DFT results

* the reaction HCN* → CH* + N* on Si-terminated C54-TiSi2(111): optB88-vdW//rev-vdW-DF2 (remark: not checked against measurements) reaction energy relative to isolated adsorbed species, without coadsorbate interactions -0.78 eV
* aqueous conversion of [WO(HO2)(O2)2(H2O)]⁻ (pentagonal bipyramidal, singlet, ligand bound by 5 O, protonated at O) to [WO(H2O2)(O2)2(OH)]⁻ (pentagonal bipyramidal, singlet, ligand bound by 4 O and 1 OH, protonated at O and coordinated O), balanced by liquid water; ligand, in any protonation state: peroxide: ωB97M-V/SMD//B3LYP-D4 with 12 explicit outer waters and a learned potential's vibrations (remark: not checked against measurements; unsure by about 10 kJ/mol) standard Gibbs energy change at 25 °C 8.0 kJ mol⁻¹